Computed values

| crystal | symmetry | theory | remark | energy relative to the composition-weighted average of Cd2Zn2STe3 and Cd2Mg2STe3 in their P3m1 forms [meV/atom] |
|---|---|---|---|---|
| ordered Cd0.5Mg0.375Zn0.125S0.25Te0.75 | Cm, #8 | DFT-LDA | doubtful: it includes the strain energy of another functional's geometry | -19.26 |